Simulation summary

formula & symmetry & theory & proportion of the phonon thermal conductivity due to interband tunnelling at 300 K in r2SCAN [%] & mean phonon Γ/ω (r2SCAN, 300 K) [%] \\
\hline
orthorhombic Gd$_5$Y$_3$O$_{12}$ & I2$_1$2$_1$2$_1$ & Boltzmann equation in r²SCAN & 5.79 & 1.5 \\